Compound	System	Method	Remark	Shortest bond from adsorbate C to surface Hf [Å]	Shortest bond from adsorbate C to surface F [Å]	Largest change in C-F bond length on adsorption [Å]
CF adsorbed on the fluorinated m-HfO2(-111) surface with a surface F density of 18.3 nm⁻²	coverage 0.76 per nm², intact	r2SCAN+rVV10	the surface is metastable, as it has a lower form; at best metastable, as a reacted form is lower in r2SCAN+rVV10; a bond of the surface opens	2.19	1.40	0.019